Calculated properties

Compound, Space group, System, Method, Remark, Result, lab value
ThCu2Si2, "P4/nmm, tetragonal", "(100) surface, thickness t = 8.2 Å", r2SCAN, -, average DOS within approximately ±0.2 eV of the Fermi level 0.441 states/eV per atom, -
Ca2PdCd, -, "thin film exposing the (010) face, ~8 Å thick, indexed on the ordered crystal's axes, outermost Ca replaced by Sr", PBE, -, average nearest-neighbor distance 2.884 angstrom; geometric thickness (center to center of the outermost atoms) 6.837 angstrom; nearest-neighbour distance from a substitution site to the rest of the slab 2.947 angstrom, -
1T-SnSSe, -, -, PBE+D3(BJ), -, formation energy per atom -0.44 eV atom⁻¹, -
Ta2Ag3W3, R-3m, -, r2SCAN, -, average DOS within approximately ±0.4 eV of the Fermi level 0.997 states/eV per atom, -
In3GaSe2S2, "P3m1, trigonal", "point defect Ge_In (next to 1 Ga and 3 S), 8.33% Ge-doped", HSE03, -, calculated widest gap in the density of states around EF 0.526 eV; calculated energy gap between occupied and unoccupied states 0.000 eV, -
NaAg3Li4Se4, "P-43m, cubic", -, PBE, -, harmonic average of the effective mass of holes over crystal directions 0.304 m_0; polycrystalline shear modulus in the Voigt-Reuss-Hill approximation 15.32 GPa; Young's modulus E in the Hill approximation 40.84 GPa; highest Γ-point phonon frequency of the simulation cell 298.6 cm^-1; mixing enthalpy with respect to F-43m NaLiSe and F-43m AgLiSe 5.606 meV atom⁻¹, -
NbVC, "P3m1, trigonal", "(11-20) surface, thickness t = 4.5 Å", PBE, -, surface energy 3.01 J/m2, -
rhombohedral perovskite BiAlO3, -, "point defect Cd_Al, 1 of 8 replaced", PBEsol, -, a 5.449 angstrom; cell length c 13.41 angstrom; mean distance between the dopant and its 6 nearest neighbours 2.223 angstrom; atomic volume change ΔΩ/Ω0 4.494 %, -
alpha-cristobalite SiO2, -, "(001) surface, thickness t = 7.1 Å", LDA, -, valence band maximum below the vacuum level 8.38 eV, SiO2 (amorphous): ionisation energy = 9.4 eV
BiAs3Al4O12, "R3m, rhombohedral", -, PBE, -, density 5.234 g/cm^3; average nearest-neighbor distance 1.856 angstrom; a 10.77 angstrom; cell length c 6.954 angstrom; mean bond length at the Bi site for 3-fold coordination 2.223 angstrom; mean bond length at the As site for 3-fold coordination 1.870 angstrom, -
AgPd3, Pm-3m, -, PBE, -, average DOS within approximately ±0.4 eV of the Fermi level 0.990 states/eV per atom; polycrystalline shear modulus in the Voigt-Reuss-Hill approximation 44.66 GPa; Young's modulus E in the Hill approximation 121.6 GPa; highest Γ-point phonon frequency of the simulation cell 200.4 cm^-1; νH 0.361; isotropic aggregate VP 4.281 km/s, -
CaPd2P2, "I4/mmm, tetragonal", "neutral point defect V_P, 25-atom supercell, elemental reference states", r2SCAN, -, formation energy 1.81 eV, -
Ta2O5, "Cmmm, orthorhombic", "point defect N_O (site 3 of 3), 1 of 20 replaced", HSE06@PBE, doubtful, calculated widest gap in the density of states around EF 2.482 eV, Ta2O5 (phase not stated): band gap = 4.0 eV (n-type)
rutile SnO2, P42/mnm, "neutral Sn vacancy, 24-atom cell", LDA, -, calculated widest gap in the density of states around EF 0.938 eV; calculated energy gap between occupied and unoccupied states 0.000 eV, SnO2 (P42/mnm): band gap = 3.6 eV (n-type)
InN, -, "(11-20) surface, thickness t = 9.0 Å", PBE, -, surface energy 1.27 J/m2, -
TaWMo, "Fmm2, orthorhombic", "(010) surface, thickness t = 6.9 Å", PET-OMat-S (machine-learned potential), -, surface energy 2.83 J/m2, -